Computed values

At the r²SCAN+rVV10 level, orthorhombic BaHgGeSe₄ (space group Ama2) shows an electrons per atom (filled shells, Ge 4p) of 2.3, an electrons per atom (filled shells, Se 4p) of 4.8 and a band centre from the valence band top (filled shells, Se 4p) of -1.95 eV.
According to DFT (r2SCAN), rhombohedral intermetallic Sr₂YMg₉ (space group R3̄m) has an electrons per atom (filled shells, Y 4d) of 2.4 and a band centre from the Fermi level (filled shells, Y 4d) of -1.03 eV.
At the r²SCAN+rVV10 level, monoclinic SnAs₃Te₆ (space group P2₁/m) shows an electrons per atom (filled shells, As 4p) of 3.0, a band centre from the Fermi level (filled shells, As 4p) of -3.92 eV, an electrons per atom (filled shells, Te 5s) of 1.9, a band centre from the Fermi level (filled shells, Te 5s) of -11.05 eV, an electrons per atom (filled shells, Te 5p) of 4.1 and a band centre from the Fermi level (filled shells, Te 5p) of -2.66 eV.
At the DFT (r2SCAN) level, tetragonal neptunium silver antimonide NpAgSb₂ (space group P4/nmm) shows an electrons per atom (filled shells, Np 6d) of 2.4, an electrons per atom (filled shells, Np 5f) of 4.2, a band centre from the Fermi level (filled shells, Np 5f) of -0.87 eV, an electrons per atom (filled shells, Ag 4d) of 9.8, a band centre from the Fermi level (filled shells, Ag 4d) of -4.92 eV and an electrons per atom (filled shells, Sb 5s) of 1.6.
At the DFT (r2SCAN) level, Sr4Zn3Si5 (space group P-6m2) shows an electrons per atom (filled shells, Zn 3d) of 10, a band centre from the Fermi level (filled shells, Zn 3d) of -7.54 eV, an electrons per atom (filled shells, Si 3p) of 3.8 and a band centre from the Fermi level (filled shells, Si 3p) of -2.44 eV.
At the DFT (r2SCAN) level, Ni2Nb9S6 (space group P-62m) shows an electrons per atom (filled shells, Ni 3d) of 8.7, a band centre from the Fermi level (filled shells, Ni 3d) of -2.64 eV, an electrons per atom (filled shells, Nb 4d) of 4.2, a band centre from the Fermi level (filled shells, Nb 4d) of -2.70 eV, an electrons per atom (filled shells, S 3p) of 4.4 and a band centre from the Fermi level (filled shells, S 3p) of -4.88 eV.
According to DFT (r2SCAN), Rb3CdPb4 (space group Pmmn) has an electrons per atom (filled shells, Pb 6p) of 2.9 and a band centre from the Fermi level (filled shells, Pb 6p) of -2.15 eV.
At the DFT (r2SCAN) level, Ba3Pb2ThO9 (space group P-3m1) shows an electrons per atom (filled shells, Th 6d) of 1.6, a band centre from the valence band top (filled shells, Th 6d) of -2.70 eV, an electrons per atom (filled shells, Th 5f) of 0.8, a band centre from the valence band top (filled shells, Th 5f) of -1.67 eV, an electrons per atom (filled shells, O 2p) of 5.0 and a band centre from the valence band top (filled shells, O 2p) of -1.76 eV.
At the DFT (r2SCAN) level, tetragonal Ag₅(BF₄)F₄ (space group I4̄) shows an electrons per atom (filled shells, Ag 4d) of 9.9, a band centre from the valence band top (filled shells, Ag 4d) of -1.16 eV, an electrons per atom (filled shells, B 2p) of 0.8, a band centre from the valence band top (filled shells, B 2p) of -7.80 eV, an electrons per atom (filled shells, F 2p) of 5.6 and a band centre from the valence band top (filled shells, F 2p) of -4.34 eV.
At the DFT (r2SCAN) level, ScTi3Rh4 (space group P4/mmm) shows an electrons per atom (filled shells, Sc 3d) of 1.8, a band centre from the Fermi level (filled shells, Sc 3d) of -2.94 eV, an electrons per atom (filled shells, Ti 3d) of 2.7, a band centre from the Fermi level (filled shells, Ti 3d) of -2.80 eV, an electrons per atom (filled shells, Rh 4d) of 8.3 and a band centre from the Fermi level (filled shells, Rh 4d) of -3.48 eV.
At the r²SCAN+U level, rhombohedral lutetium uranium oxide LuUO₄ (space group R3̄m) shows an electrons per atom (filled shells, U 5f) of 2.5, a band centre from the valence band top (filled shells, U 5f) of -2.21 eV, an electrons per atom (filled shells, O 2p) of 4.7 and a band centre from the valence band top (filled shells, O 2p) of -3.70 eV.
At the DFT (r2SCAN) level, rhombohedral intermetallic Ag₂Zn₅ (space group R3̄m) shows an electrons per atom (filled shells, Ag 4d) of 9.9, a band centre from the Fermi level (filled shells, Ag 4d) of -5.62 eV, an electrons per atom (filled shells, Zn 3d) of 10 and a band centre from the Fermi level (filled shells, Zn 3d) of -8.08 eV.